Simulation summary

crystal  system  method  remark  result
InGaZnO4 (amorphous, low density, 5.53 g/cm³)  O atom (neighbours Zn at 1.96 Å (which has 4 O), Zn at 2.14 Å (4 O), In at 2.14 Å (6 O), In at 2.21 Å (3 O); 2.95 Å from the defect) at an O vacancy (charge 0; the missing O was bonded to 2 In and 1 Zn; nearest metals In at 1.6 Å, In at 1.9 Å, Zn at 3.4 Å, Zn at 3.4 Å and Zn at 3.5 Å), spectrum broadened by 1 eV, photon energies calibrated using the experimental ZnO peak  r2SCAN with a full core hole  such values missed their lab check; a learned potential made the glass  onset of the O K-edge absorption (where the cross-section reaches 0.25 Mb) 531.69 eV; centroid of the O K-edge absorption (over 528 to 548 eV) 538.03 eV; peak energy of the O K-edge absorption (the only peak) 533.7 eV
amorphous In-Ga-Zn-O (In:Ga:Zn = 3:2:1)  O atom (neighbours Ga at 1.83 Å (which has 4 O), Zn at 2.13 Å (6 O), In at 2.23 Å (5 O), In at 2.29 Å (6 O)), pristine, quenched model 5, 1 eV broadening, energies calibrated against the measured ZnO peak  r2SCAN with a full core hole  such values missed their lab check; a learned potential made the glass  onset of the O K-edge absorption (where the cross-section reaches 0.25 Mb) 532.05 eV; centroid of the O K-edge absorption (over 528 to 548 eV) 538.31 eV; peak energy of the O K-edge absorption (1st of 3 peaks) 533.8 eV; peak energy of the O K-edge absorption (2nd of 3 peaks) 535.2 eV; peak energy of the O K-edge absorption (3rd of 3 peaks) 536.7 eV